We ran PBE on Si_i (q = 0) in HfZr2TiSi4 (space group Pm, No. 6) (32-atom cell) and found that its N(E) within ~0.4 eV of E_F is 0.374 states/eV per atom.
When Si_Ge in HfZrGe2S2 (space group P4mm, No. 99) (12.5% Si) is calculated with r2SCAN (remark: doubtful), the N(E) within ~0.4 eV of E_F is 0.176 states/eV per atom.
We ran PBE on S_N (site 3 of 4) in WMoN2 (space group P3m1, No. 156) (1 in 16) and found that its N(E) within ~0.4 eV of E_F is 0.412 states/eV per atom.
We ran PBE on Cu_Au (next to 9 Au and 3 Sn) in zeta′-Au5Sn (20% Cu) and found that its N(E) within ~0.4 eV of E_F is 0.281 states/eV per atom.
We ran PBEsol+U on TiHfTaNbO8 (space group P-1, No. 2) (remark: doubtful) and found that its N(E) within ~0.4 eV of E_F is 0.294 states/eV per atom and its spin polarisation of the electronic states near the Fermi level is 5.29 %.
When Ti_Zr in ZrWC (space group P3m1, No. 156) (1 in 9) is calculated with PBEsol, the N(E) within ~0.4 eV of E_F is 0.568 states/eV per atom.
When P_Si (site 1 of 4) in CSi4 (space group C2/m, No. 12) (6.25% P) is calculated with PBE, the N(E) within ~0.4 eV of E_F is 0.259 states/eV per atom.
We ran PBEsol on MnP-type PdGe (space group Pnma, No. 62) and found that its N(E) within ~0.4 eV of E_F is 0.269 states/eV per atom.
When Ga3NPAs (space group P3m1, No. 156) is calculated with PBE, the N(E) within ~0.4 eV of E_F is 0.082 states/eV per atom.
We ran r2SCAN+rVV10 on Pd3Cu3In2 (space group Pmm2, No. 25) and found that its N(E) within ~0.4 eV of E_F is 0.316 states/eV per atom.
We ran PBEsol on V_Pt (q = 0) (site 5 of 7) in Pt7PdGeSi7 (space group Pm, No. 6) (32-atom cell) and found that its N(E) within ~0.4 eV of E_F is 0.251 states/eV per atom.
When Ti_Nb in NbPt2Si3 (space group Pmc21, No. 26) (1 in 4) is calculated with PBEsol, the N(E) within ~0.4 eV of E_F is 0.348 states/eV per atom.